compound	symmetry	system	functional	remark	result
ferroelectric lithium niobate	R3c	Mo in an interstitial position (Mo_i)	r2SCAN meta-GGA	the guest may have taken a host atom's site	distance between Mo and its nearest neighbor O in the +6 charge state 1.82 Å; distance between Mo and its nearest neighbor O in the +5 charge state 1.81 Å; distance between Mo and its nearest neighbor O in the +4 charge state 1.93 Å; distance between Mo and its nearest neighbor O in the +3 charge state 2.06 Å
silicon (Si)	Fd-3m	ordered O-for-Si substitution (1 per 16 Si sites), neutral Imm2-Si15O under uniaxial tensile stress along [111]	GGA-PBEsol	not checked against measurements; the cell distorts with no load, and only one orientation of that was followed; earlier instabilities weren't tested	tensile σ_ideal (first true-stress peak) 16.5 GPa; critical engineering strain εc at peak tensile stress 18.6 %; relative change in theoretical tensile strength σth vs. the pure host -18.4 %
Rh	Fm-3m	free-standing 0.76 nm thick (100) film, 4 atomic layers, with 6.9 H atoms/nm² adsorbed in an ordered layer on the top face	PBEsol on rescaled r2SCAN geometries	this method missed its lab check on elements' work functions	average work function of the top and bottom surfaces 5.38 eV
intermetallic Ba2Bi3	Immm	relaxed using the r2SCAN functional, a the shortest axis and c the longest	HSE06 hybrid DFT	without dispersion, so weakly bound layers or chains may lie too far apart	ρ₀λ product along a (constant mean free path approximation) 35.0 ×10⁻¹⁶ Ω m²; ρ₀λ product along b (constant mean free path approximation) 12.9 ×10⁻¹⁶ Ω m²; ρλ along the c axis at constant λ 258 ×10⁻¹⁶ Ω m²; product of bulk resistivity and electron mean free path ρ0λ (constant λ, conductivity averaged over directions) 27.3 ×10⁻¹⁶ Ω m²
alpha-aluminum oxide	R-3c	C–C complex (C_O–C_O), charge -2, atom: C with 4 Al at 1.89 to 2.05 Å and 1 C at 1.90 Å, part of the defect	r2SCAN meta-GGA	-	QTAIM atomic charge of C in the ground state -2.17 e
bare (110) face of tungsten	-	MoOCl4 adsorbed on a full inhibitor layer of 3-hexyne (bound by hexyne → C6H9* + ½ H2; 3.4 per nm²), A = 1.48 nm², P = 10 Pa	transition-state theory on r2SCAN+rVV10	not checked against measurements; each molecule is taken to wait as the bound ion; the adsorbed precursor is ionized, so this holds only at about one per cell; with estimated vibrations	log10 of the equilibrium site occupancy (fraction of sites) by the intact molecule at 400 °C, neglecting reactions -0.6
[Hg(NO3)(H2O)5]⁺(aq)	-	octahedral, singlet, ligand bound by 1 O; ligand, in any protonation state: nitrate	B3LYP-D4/C-PCM with no outer waters	-	largest harmonic vibrational wave number ν̃ 3817 1/cm
cubic scandia	Ia-3	O monovacancy (V_O), q = +2	r2SCAN meta-GGA	such values missed their lab check	initial-state O 1s BE shift vs. pristine bulk (one atom, 2.5 Å from defect center) 0.75 eV; initial-state O 1s core-level binding-energy shift relative to the perfect crystal (single atom 2.6 Å from the defect center, lower value of the 2 inequivalent sites at that distance) 0.64 eV; oxygen 1s initial-state chemical shift in binding energy, referenced to the perfect lattice and averaged over the 2 atoms in the higher-valued of 2 distinct sets lying 2.6 Å from the centre of the defect 0.73 eV; initial-state O 1s BE shift vs. pristine bulk (one atom, 2.7 Å from defect center) 0.80 eV; ΔEB(O 1s) relative to the perfect crystal (initial state, mean of 4 atoms 3.2 Å from the defect centre) 0.49 eV; ΔEB(O 1s) relative to the perfect crystal (initial state, mean of 2 atoms 3.5 Å from the defect centre) 0.44 eV
free-standing Hf0.5Zr0.5O2 slab (parent phase: polar orthorhombic Pca21, orientation: (100), cation layers: 8)	-	polarization along the c axis, alternating Hf/Zr layers, coverage of 2 H2O per 26 Å² on each surface	PBEsol on r2SCAN+rVV10 geometries	the same calculation in r2SCAN+rVV10 missed its lab check	surface formation energy (mean of both faces, relative to the crystal and free H2O at 0 K) -0.18 J m⁻²; average adsorption energy E_ads per H2O molecule, referenced to the clean slab (negative if favourable) -1.379 eV
amorphous In-Ga-Zn-O (In:Ga:Zn = 5:1:3)	-	O atom (bonded to 2 In, 1 Ga and 1 Zn; 2.91 Å from the defect) at an O vacancy holding two H (charge +2; as one H on metal and a hydroxyl; the missing O was bonded to 2 In and 1 Zn; nearest metals In at 2.0 Å, In at 2.1 Å, Zn at 2.3 Å, In at 3.2 Å and Zn at 3.3 Å)	HSE06 on r2SCAN geometries	such values missed their lab check; a learned potential made the glass	C_Q (e²qQ/h) of ¹⁷O -1.12 MHz
dissociation step *CH3C(O)2CHC(C)O → *CH3C(CH)(O)O + *CCO on the (10-11) facet of Ru	-	-	harmonic transition-state theory on rev-vdW-DF2	this method missed its lab check on barriers	log10 of the forward rate constant in s⁻¹ at 200 °C 2.0; log10 of the forward rate constant in s⁻¹ at 300 °C 4.2; log10 of the forward rate constant in s⁻¹ at 400 °C 5.7; log10 of the reverse reaction rate per site in s⁻¹ at unit coverages and 300 °C 1.3
alpha-silicon nitride	-	Ta on the Si site (Ta_Si), Wyckoff position 6c, coordinated by 4 N at an average distance of 1.74 Å	DD-RSH-CAM	spin-orbit coupling matters here, and is left out; less sure for a partly filled d or f shell; a charge may not be stable; an unsure finite-size correction; the carriers may be the host's own; this method missed its lab check	(5-/4-) CTL above the VBM 7.17 eV; (5-/4-) CTL below the CBM 0.08 eV
amorphous In-Ga-Zn-O (In:Ga:Zn = 1:1:2)	-	In atom (bonded to 5 O and 1 H; to 6 O without the defect; 2.28 Å from the defect) at an O vacancy holding two H (charge +2; as one H on metal and a hydroxyl; the missing O was bonded to 3 In and 1 Zn; nearest metals Zn at 1.9 Å, In at 2.0 Å, In at 2.3 Å, In at 2.9 Å and Zn at 3.7 Å)	HSE06 on r2SCAN geometries	such values missed their lab check, which had only other elements; a learned potential made the glass	¹¹⁵In C_Q -296 MHz
amorphous In-Ga-Zn-O (In:Ga:Zn = 2:1:1)	-	O atom (bonded to 1 In, 1 Ga and 1 Zn; 2.70 Å from the defect) at an O vacancy holding one H (charge +1; as H on metal; the missing O was bonded to 2 Ga and 1 Zn; nearest metals Ga at 1.8 Å, Zn at 1.9 Å, Ga at 2.6 Å, Ga at 2.7 Å and Ga at 3.7 Å)	HSE06 on r2SCAN geometries	such values missed their lab check; a learned potential made the glass	C_Q (e²qQ/h) of ¹⁷O 4.95 MHz
isolated slab of 4 cation layers cleaved from bulk rutile TiO2 (P42/mnm) along the (110) plane	-	2×1 cell, with 1 × (O replaced by 2 F) on each face per 38 Å² cell	r2SCAN+rVV10	not checked against measurements	effective coordination number (ECoN) of cation layer 1, counted from the surface (average of the two surfaces) 5.3; effective coordination number (ECoN) of cation layer 2, counted from the surface (average of the two surfaces) 5.8
SiO2(101) (α-cristobalite, 4.9 single silanols/nm²)	-	band of the C-C stretch of CH3 bonded to C (mixed with the rock of CH3 bonded to C; bend of CH bonded to two C and Ru; one mode per cell) at the reacting site after the step O-H* + Ru(EtCp)(dmpd) → O-Ru(EtCp)* + Hdmpd (dmpd = 2,4-dimethylpentadienyl), cell covering 1.6 square nanometres	GGA-PBEsol	not checked against measurements; the product may have lower forms; rough, from few k-points	infrared intensity per cell, sum of the two in-plane polarizations 0.7 km/mol
gaseous Mn(EtCp)2⁻	-	singlet, anion of: bis(ethylcyclopentadienyl)manganese	ωB97X-D3(BJ)	-	length of the shortest bond between central Mn and ligand C 2.063 Å; maximum Mn–C distance (central atom to ligand) 2.071 Å; EtCp-Mn-EtCp angle 179 degrees
P on the Ni site at the (101) twin boundary in MnP-type NiSi	-	with 1.98 solute atoms per square nanometre	LAK + Landauer transport	the same calculation in r2SCAN missed its lab check on pure metals' clean boundaries; a lower structure may exist; may not be converged	change in specific resistance relative to the clean grain boundary -0.24 fΩ m²; specific resistance 1.51 fΩ m²; mean electron reflectance 48.3 %; Landauer G/A 0.3201 ×10¹⁵ S/m²
Zn/Zr co-doped rocksalt AlN with 16.7% Zn and 16.7% Zr on the cation sites	-	0 GPa, Al32Zn8Zr8N48 quasirandom supercell, single configuration	DFT-LDA	not checked against measurements	a-axis lattice constant 4.178 Å
gas-phase dissociative ionization e⁻ + Zr(allyl)Cl3 → Zr(allyl)Cl2 + Cl⁺ + 2 e⁻	-	-	r2SCAN-D4//ωB97X-D3(BJ)	not checked against measurements	thermochemical onset at 0 K 17.45 eV
clean GaAs(001)-c(4×4)β surface	-	reaction Ga(C2H5)3(g) → Ga(C2H5)2* + C2H5* (dissociative adsorption) at the two atoms of one dimer (bare As and bare As), site: central dimer of a block, cell area: 1.28 nm²	HSE06-D3(BJ)//r2SCAN+rVV10	not checked against measurements	ΔE_ads before reaction (negative if bound) -1.02 eV; reaction energy relative to the separated reactants -1.85 eV
t-HfO2:Ba (P42/nmc) with 3.12% Ba on the cation sublattice and 1.56% charge-compensating V_O on the O sublattice	-	epitaxially strained to the (001) plane of the polar phase at 0% biaxial strain, in its own lowest-energy orientation, single Hf31BaO63 SQS	DFT-LDA	the same calculation in r2SCAN+rVV10 missed its lab check; the tetragonal cell is distorted, and is tetragonal only on average	energy above the polar Pca2_1 film 66.1 meV per formula unit
reaction Co(CH3C(O)CHC(CH2)O)(acac)2* → Co(acac)2* + CH3C(O)CHC(CH2)O* on Al/Co-terminated CoAl(110)	-	acac: acetylacetonate	harmonic transition-state theory on r2SCAN+rVV10//rev-vdW-DF2	the same calculation in rev-vdW-DF2 missed its lab check on barriers; close to its periodic image, so may depend on the cell's size; the energy of spin polarization is rev-vdW-DF2's; may be too high, as its change with spin is borrowed; no saddle was found on the path; the slab's lower magnetic state isn't used	log10 of the forward rate constant in s⁻¹ at 200 °C 10.7; log10 of the forward rate constant in s⁻¹ at 300 °C 11.3; log10 of the forward rate constant in s⁻¹ at 400 °C 11.8
the gas-phase reaction Al(EtCp) → AlH + cyclo[C(CHCH3)CHCHCHCH]	-	-	CCSD(T)//PBE0-D3(BJ)	not checked against measurements	reaction enthalpy at 298 K 278.0 kJ mol⁻¹